First-principles data

[HSE] 4H-carborundum, vanadium on the Si site paired with a Si-on-C antisite, 4H polytype, charge +2, spin 1/2, on the hexagonal site of C and the hexagonal site of Si, about Cs symmetry, nucleus: Si with 3 C at 1.77 to 1.92 Å and 1 V at 2.17 Å, 2.17 Å from the atom with the most spin, mean of 3 alike (remark: the isotropic part lacks core polarization): isotropic ²⁹Si hyperfine coupling a = 43.8 MHz, axial ²⁹Si hyperfine coupling b (A∥ = a + 2b) = 4.22 MHz
[DD-PBE0 on HSE06 geometries] c-elemental silicon, Cl on a lattice site, charge 0, spin 1/2, about C1 symmetry, nucleus: Si with 4 Si at 2.35 to 2.36 Å, 3.65 Å from the atom with the most spin (remark: may be spin-contaminated; the isotropic part lacks core polarization): isotropic ²⁹Si hyperfine coupling a = -28.3 MHz, axial ²⁹Si hyperfine coupling b (A∥ = a + 2b) = -2.31 MHz